Calculated properties

When the reaction [C6H5O]* + HfCl4 → Cl* + [C6H5O]HfCl3 at a full inhibitor layer of phenol (bound by phenol + OH* → C6H5O* + H2O; 4.1 per nm²), less one molecule per cell, on amorphous SiO2 surface bearing 4.1 OH groups per nm² (at a gas pressure of 10 Pa, in a 1.45 nm² simulation cell) is calculated with transition-state theory on r2SCAN+rVV10 (remark: not checked against measurements; an unconfirmed saddle; one patch of a glass that a learned potential made; the slab has a lower form; with estimated vibrations), the log10 of the attempt frequency for reaction from the adsorbed state in s⁻¹ at 250 °C is 11.4 and the log10(k/s⁻¹) from the adsorbed state at 250 °C is -0.6.
We ran transition-state theory on HSE06-D3(BJ)//r2SCAN+rVV10 on Hf(NO3)4 adsorbed on a full inhibitor layer of bis(dimethylamino)dimethylsilane (bound by SiMe2(NMe2)2 + H* → SiC4H12N* + C2H7N; 1.7 per nm²) on amorphous HfO2 surface bearing 6.7 OH groups per nm² (1.19 nm² of surface per supercell) (remark: not checked against measurements; one patch of a glass that a learned potential made; with estimated vibrations) and found that its molecular desorption activation energy from the local Arrhenius slope at 250 °C is 0.54 eV, its 150 °C rate constant for desorption as the intact molecule, as log10(k/s⁻¹) is 11.1 and its 250 °C rate constant for desorption as the intact molecule, as log10(k/s⁻¹) is 12.4.
When bis(ethylcyclopentadienyl)ruthenium adsorbed on a full inhibitor layer of 1-hexene (bound by BuCHCH2 → C6H11* + ½ H2; 2.7 per nm²) on pristine Cu(111) (1.48 nm² of surface per supercell) is calculated with transition-state theory on optB88-vdW//r2SCAN+rVV10 (remark: not checked against measurements; with estimated vibrations), the molecular desorption activation energy from the local Arrhenius slope at 250 °C is 0.99 eV, the 150 °C rate constant for desorption as the intact molecule, as log10(k/s⁻¹) is 6.5, the 250 °C rate constant for desorption as the intact molecule, as log10(k/s⁻¹) is 8.8 and the 350 °C rate constant for desorption as the intact molecule, as log10(k/s⁻¹) is 10.3.
We ran transition-state theory on r2SCAN+rVV10 on the reaction Si-H* + MoO2Cl2 → Si-MoO2Cl* + HCl on Si(110) covered by a monolayer of hydrogen (one atom bound to each uppermost Si) (at a gas pressure of 10 Pa, in a 1.25 nm² simulation cell) (remark: this method missed its lab check on sticking probabilities; a higher saddle may lie on the way; a spin crossing wasn't calculated; an unconfirmed saddle; from a constrained structure, not a true saddle) and found that its log10 of the attempt frequency for reaction from the adsorbed state in s⁻¹ at 250 °C is 12.4 and its log10(k/s⁻¹) from the adsorbed state at 250 °C is -3.5.
We ran transition-state theory on optB88-vdW//r2SCAN+rVV10 on the reaction Co(CO)3(NO) → Co(CO)3* + NO* at a full inhibitor layer of (dimethylamino)trimethylsilane (bound by SiMe3(NMe2) → SiC5H14N* + ½ H2; 1.9 per nm²) on bare Ru(0001) (1.57 nm² cell, gas at 10 Pa) (remark: not checked against measurements; from a constrained structure, not a true saddle; the inhibitors move aside, over an unknown barrier; the rate leaves out the wait in a deeper state, so may be far too fast; the top may be a constrained point on the way into the layer; with estimated vibrations) and found that its log10 of the net turnover frequency in s⁻¹ at 150 °C, neglecting competing reactions is -4.4, its log10 of the net turnover frequency in s⁻¹ at 250 °C, neglecting competing reactions is -3.7 and its log10 of the net turnover frequency in s⁻¹ at 350 °C, neglecting competing reactions is -3.2.
When the reaction Mo(NMe2)2(NMe2·H)* + H2 → MoH(NMe2)(NMe2·H)* + HNMe2 on amorphous Ta2O5 with 4.7 OH per nm², carrying the product of O-H* + Mo(NMe2)4 → O-Mo(NMe2)3* + HNMe2 (with further changes of bonds) (1.27 nm² of surface per supercell) is calculated with ωB97M-V//r2SCAN+rVV10 (remark: not checked against measurements; one patch of a glass that a learned potential made; the precursor's own reaction is doubtful; the slab has a lower form), the activation barrier relative to the adsorbed state is 1.19 eV, the ΔETS (vs. separated reactants) is 1.03 eV, the energy change of reaction from isolated reactants to adsorbed products is -0.20 eV, the energy of the separated products relative to the separated reactants is 0.63 eV and the ΔE_des (gaseous product) is 0.83 eV.
We ran ωB97M-V//r2SCAN+rVV10 on the reaction Ru(dmbd)(CO)3 → Ru(dmbd)(CO)2* + CO (Ru(dmbd)(CO)3 = tricarbonyl(2,3-dimethylbutadiene)ruthenium) on β-Si3N4(0001) surface terminated with 6.0 Si-H and 6.0 NH groups per nm² (1.50 nm² of surface per supercell) (remark: not checked against measurements) and found that its energy change of reaction from isolated reactants to adsorbed products is 1.03 eV, its energy of the separated products relative to the separated reactants is 1.20 eV and its ΔE_des (gaseous product) is 0.17 eV.
We ran transition-state theory on r2SCAN+rVV10 on the reaction C8H10N* + H2O → PhNMe2 + OH* at a full inhibitor layer of N,N-dimethylaniline (bound by PhNMe2 → C8H10N* + ½ H2; 2.0 per nm²) on pristine W(110) (at a gas pressure of 10 Pa, in a 1.48 nm² simulation cell) (remark: this method missed its lab check on layers' densities and losses; a higher saddle may lie on the way; a lower path may exist) and found that its kB T² d ln k/dT for the reaction from the adsorbed state at 250 °C is 1.24 eV, its log10 of the attempt frequency for reaction from the adsorbed state in s⁻¹ at 250 °C is 9.9, its log10(k/s⁻¹) from the adsorbed state at 250 °C is -2.0, its log10(k_−1/s⁻¹) for the reverse step at 250 °C is 2.0 and its log10 of the fraction of impinging molecules that react at 250 °C is -14.9.
When MoCl5 adsorbed on a full inhibitor layer of butanoic acid (bound by nPrCOOH → C4H7O2* + ½ H2; 5.6 per nm²) on bare TiN(100) slab (at a gas pressure of 10 Pa, in a 1.78 nm² simulation cell) is calculated with transition-state theory on optB88-vdW//r2SCAN+rVV10 (remark: not checked against measurements; each molecule is taken to wait as the bound ion; the adsorbed precursor is ionized, so this holds only at about one per cell; with estimated vibrations), the log10 of the fractional coverage of physisorbed or chemisorbed intact molecules in equilibrium with the gas at 400 °C, not counting reactions is -1.8.
When the reaction Ru(C6H6)(chd) → C12H13Ru* + H* (by C-H scission; Ru(C6H6)(chd) = (benzene)(1,3-cyclohexadiene)ruthenium) on bare C54-TiSi2(001) (1.57 nm² cell) is calculated with rev-vdW-DF2//r2SCAN+rVV10 (remark: not checked against measurements; the slab has a lower form), the E(adsorbed products) − E(separated reactants), with the surface annealed is -2.77 eV.
We ran r2SCAN+rVV10 on the reaction [C6H6N]* + InMe3 → Me* + [C6H6N]InMe2 (InMe3 = trimethylindium) at a full inhibitor layer of aniline (bound by aniline + OH* → C6H6N* + H2O; 4.5 per nm²) on amorphous Al2O3 surface bearing 7.2 OH groups per nm² (1.11 nm² of surface per supercell) (remark: one patch of a glass that a learned potential made; the slab has a lower form) and found that its d(In–N) of the reacting pair at the TS is 2.57 Å, its d(C–Al) of the reacting pair at the TS is 2.25 Å and its d(In–C) of the reacting pair at the TS is 2.50 Å.
When the reaction MoO2Cl2 → MoO2Cl* + Cl* (opening one of the surface's Si-Ge bonds) on Si0.5Ge0.5(100) terminated with OH on the Si atom and H on the Ge atom of every dimer, on alternate sides of the row (at a gas pressure of 10 Pa, in a 1.22 nm² simulation cell) is calculated with transition-state theory on HSE06-D3(BJ)//r2SCAN+rVV10 (remark: r2SCAN+rVV10 missed its lab check on sticking probabilities; a lower, reacted state exists; one random arrangement of the alloy; other bonds change too; with estimated vibrations), the log10(k/s⁻¹) from the adsorbed state at 250 °C is 5.0.
We ran r2SCAN+rVV10 on tricarbonyl(trimethylenemethane)ruthenium adsorbed on hydroxylated rutile SnO2(110) surface, terminal OH density 4.7 nm⁻² and bridging OH density 4.7 nm⁻² (1.29 nm² of surface per supercell) (remark: not checked against measurements; sensitive to the slab's thickness) and found that its molecular ΔE_ads (negative for binding) is -0.56 eV.
When tris(acetylacetonato)ruthenium adsorbed on hydroxylated monoclinic ZrO2(-111) with 4.5 bridging OH nm⁻² (1.33 nm² of surface per supercell) is calculated with transition-state theory on r2SCAN+rVV10 (remark: not checked against measurements; a lower, reacted state exists), the molecular desorption activation energy from the local Arrhenius slope at 250 °C is 1.25 eV, the log10(A_des / s⁻¹) for molecular desorption at 250 °C is 20.6, the 150 °C rate constant for desorption as the intact molecule, as log10(k/s⁻¹) is 5.7, the 250 °C rate constant for desorption as the intact molecule, as log10(k/s⁻¹) is 8.6, the 350 °C rate constant for desorption as the intact molecule, as log10(k/s⁻¹) is 10.5 and the 450 °C rate constant for desorption as the intact molecule, as log10(k/s⁻¹) is 11.9.
When H2 adsorbed on amorphous MoO3 with 4.1 OH per nm² (a model of molybdenum's native oxide), carrying the product of Ru(dmbd)(CO)3 → Ru(dmbd)(CO)2* + CO (1.46 nm² cell) is calculated with optB88-vdW//r2SCAN+rVV10 (remark: not checked against measurements; one patch of a glass that a learned potential made; the precursor's own reaction is doubtful), the molecular ΔE_ads (negative for binding) is 0.09 eV.
We ran transition-state theory on r2SCAN+rVV10 on the reaction Ru(C5H5)* + H2 → RuH(C5H5)* + H* (with that H on an atom that held the fragment) on amorphous TiO2 with 4.1 OH per nm², carrying the product of O-H* + RuCp2 → O-Ru(C5H5)* + CpH (1.46 nm² cell, gas at 10 Pa) (remark: not checked against measurements; a lower path may exist; one patch of a glass that a learned potential made; the path runs on past a lower product) and found that its log10(k_−1/s⁻¹) for the reverse step at 250 °C is 9.6.